Simulation summary

| Compound | Symmetry | System | Theory | Remark | Result |
|---|---|---|---|---|---|
| PtSn₂S₅Se | - | neutral V(S) (site 3 of 5) in a sheet, periodic cell with 27 atoms | hybrid DFT (HSE06) | doubtful | IP 6.11 eV |
| Sn₄GeSi₇ | P1, No. 1 | Bi(Sn) (site 2 of 4), 1 out of 12 | DFT (PBEsol) | - | substitution energy E_sub 0.76 eV |
| ZnRh₂Ir | I4/mmm, No. 139 | (100) surface, thickness t = 3.8 Å | PBEsol+DMFT | - | largest long-lived d-shell local moment in the paramagnetic state 0.155 μB; largest instantaneous d-electron local moment 1.264 μB; quasiparticle mass enhancement 1.166 |
| Li₂GeZrSe₄ | P2/m, No. 10 | P(Se) (next to 1 Ge, 3 Li and 2 Zr), 1 out of 16 | r2SCAN+SOC | doubtful: it includes the strain energy of another functional's geometry | substitution energy E_sub 1.41 eV |